A neutral Sb vacancy in In2GaAs2Sb in P3m1 (24-atom cell, from the pure elements) was studied in PET-OMat-S (machine-learned potential), where its energy of formation equals 1.40 eV.
Within PBE, neutral cobalt on the phosphorus site (next to 3 Co and 2 Ni) in Co₃Ni₃P₂As₄ in Cm (24-atom cell, μi = μi(pure element)) (remark: doubtful: it includes the strain energy of another functional's geometry) is found to have an energy of formation of 2.06 eV.
Within SevenNet-0+D3(BJ) (machine-learned potential), a neutral fluorine interstitial defect in SiS2-type beryllium bromide (in the beryllium-rich limit, using a cell of 30 atoms) is found to have an energy of formation of -1.98 eV.
Within LDA, neutral niobium on the tellurium site in NbWSe₃Te in P3m1 (24-atom cell, μi = μi(pure element)) (remark: doubtful: it includes the strain energy of another functional's geometry) is found to have an energy of formation of 1.93 eV.
The neutral bismuth vacancy in pyrite-type platinum dibismuthide in Pa3̄ (in the bismuth-rich limit, using a cell of 24 atoms) was studied in RPBE (remark: doubtful: it includes the strain energy of another functional's geometry), where its energy of formation equals 1.28 eV.
The neutral indium vacancy in In₂AlPAs₂ in Cm (30-atom cell, μi = μi(pure element)) was studied in PBEsol+D3 (remark: doubtful: it includes the strain energy of another functional's geometry), where its energy of formation equals 3.75 eV.
Within LDA, the neutral silicon vacancy (site 4 of 4) in SnGe₇Si₄ in P3m1 (36-atom cell, μi = μi(pure element)) (remark: doubtful: it includes the strain energy of another functional's geometry) is found to have an energy of formation of 2.87 eV.
Within PBE, the neutral molybdenum vacancy in TaMoN₂ in P6̄m2 (36-atom cell, μi = μi(pure element)) (remark: doubtful: it includes the strain energy of another functional's geometry) is found to have an energy of formation of -1.34 eV.
Within LDA, neutral gallium on the indium site in ordered In₀.₅Ga₀.₅AlO₃ in R3 (40-atom cell, μi = μi(pure element)) (remark: doubtful: it includes the strain energy of another functional's geometry) is found to have an energy of formation of -0.71 eV.
The neutral molybdenum vacancy (next to 2 Mo, 1 S and 5 Te) in a sheet of ordered MoS₀.₂₅Se₀.₂₅Te₁.₅ (24-atom cell, μi = μi(pure element)) was studied in PBEsol, where its energy of formation equals 1.95 eV.
Neutral copper on the aluminum site (next to 4 Al, 2 Cu and 6 Ta) in TaCuAl in Amm2 (36-atom cell, μi = μi(pure element)) was studied in MACE-MPA-0 (machine-learned potential), where its energy of formation equals 0.56 eV.
The neutral niobium vacancy in 2H-LiNbS₂ (32-atom cell, μi = μi(pure element)) was studied in PBEsol, where its energy of formation equals 5.27 eV.
Within PET-MAD-S 1.6 (machine-learned potential), the neutral arsenic vacancy in ordered In₀.₅Al₀.₅As₀.₅Sb₀.₅ in P3m1 (36-atom cell, μi = μi(pure element)) is found to have an energy of formation of 2.88 eV.
Within r2SCAN+rVV10, a neutral Mo vacancy (site 5 of 5) in WMo7N8 in Pmm2 (32-atom cell, from the pure elements) is found to have an energy of formation of 0.06 eV.
The neutral gallium vacancy (site 1 of 2) in InGa₂Al₃N₆ in P3m1 (36-atom cell, μi = μi(pure element)) was studied in PBEsol, where its energy of formation equals 7.65 eV.
Within PBE, neutral selenium on the tungsten site (next to 6 S) in ordered W₀.₅Mo₀.₅SSe in P3m1 (36-atom cell, μi = μi(pure element)) (remark: doubtful: it includes the strain energy of another functional's geometry) is found to have an energy of formation of 5.92 eV.
Within PBEsol, a neutral carbon interstitial defect in ordered Ca₀.₇₅Sr₀.₂₅ in Pm3̄m (in the strontium-rich limit, using a cell of 32 atoms) is found to have an energy of formation of 0.58 eV.
A neutral Nb vacancy (site 2 of 2) in Nb2WMoSe8 in Pmm2 (24-atom cell, from the pure elements) was studied in r2SCAN+rVV10, where its energy of formation equals 4.47 eV.
The neutral arsenic vacancy (site 3 of 6) in ordered In₀.₅Ga₀.₅As in P1 (24-atom cell, μi = μi(pure element)) was studied in SCAN (remark: doubtful: it includes the strain energy of another functional's geometry), where its energy of formation equals 2.73 eV.
Within PBE, the neutral lead vacancy in B1 lead telluride (in the lead-rich limit, using a cell of 32 atoms) (remark: doubtful) is found to have an energy of formation of 2.16 eV.
Within MACE-MPA-0+D3(BJ) (machine-learned potential), the neutral phosphorus vacancy (site 1 of 3) in In₅GaP₆ in P4̄m2 (24-atom cell, μi = μi(pure element)) is found to have an energy of formation of 2.35 eV.
Neutral aluminum on the gallium site in ordered Al₀.₅Ga₀.₅N in P3m1 (36-atom cell, μi = μi(pure element)) was studied in PET-OMat-S (machine-learned potential), where its energy of formation equals -1.92 eV.
Within PBEsol, neutral palladium on the zirconium site (10-fold site) in Zr₂PdNiSn₂ in R3m (24-atom cell, μi = μi(pure element)) is found to have an energy of formation of 3.29 eV.
A neutral tellurium self-interstitial in ordered In₀.₅Ga₀.₅Se₀.₇₅Te₀.₂₅ in P3m1 (32-atom cell, μi = μi(pure element)) was studied in PET-OMat-S+D3(BJ) (machine-learned potential), where its energy of formation equals 1.86 eV.
The neutral silicon vacancy (next to 4 Ni, 2 Pt and 2 Si) in PtNiSi₂ in Pmc2₁ (32-atom cell, μi = μi(pure element)) was studied in SevenNet-0 (machine-learned potential), where its energy of formation equals 1.05 eV.
Within LDA, the neutral carbon vacancy in GeSi₄C in P3m1 (24-atom cell, μi = μi(pure element)) (remark: doubtful: it includes the strain energy of another functional's geometry) is found to have an energy of formation of -1.08 eV.
Within LDA, the neutral tellurium vacancy in tin ditelluride (SnTe₂) in I4₁/amd (in the tin-rich limit, using a cell of 24 atoms) (remark: doubtful: it includes the strain energy of another functional's geometry) is found to have an energy of formation of 0.02 eV.
Within PBE, the neutral tellurium vacancy (next to 3 Cd and 1 Hg) in Cd₂HgSeTe₂ in P3m1 (24-atom cell, μi = μi(pure element)) is found to have an energy of formation of 1.34 eV.
A neutral Sn-on-Hf antisite (4-fold site) in Hf2SnSiO8 in I-4m2 (48-atom cell, from the pure elements) was studied in PBE (remark: doubtful), where its energy of formation equals 5.99 eV.
Within PET-MAD-S 1.6 (machine-learned potential), a neutral Nb vacancy in Ta3NbC4 in I4/mmm (32-atom cell, from the pure elements) is found to have an energy of formation of 3.91 eV.
Within MACE-MPA-0 (machine-learned potential), a neutral N vacancy in Ti3CN2 in P-3m1 (24-atom cell, from the pure elements) is found to have an energy of formation of 3.03 eV.
The neutral silicon vacancy in ordered Ge₁.₅Si₁.₅N₄ in P6̄ (28-atom cell, μi = μi(pure element)) was studied in r²SCAN, where its energy of formation equals 11.99 eV.